Simulation summary

With HISS, we obtain for substitutional F at the O site in low-density amorphous InGaZnO4 (ρ = 5.53 g/cm³) (at an O site originally bonded to Zn at 2.07 Å, In at 2.09 Å, In at 2.15 Å, Zn at 2.17 Å) (remark: a learned potential made the glass; not checked against measurements; one site in one model) a Fermi level, counted upwards from the conduction band minimum, at which the ion takes two electrons and parts into a neutral O vacancy and a distant ion (charge +1) of -0.16 eV.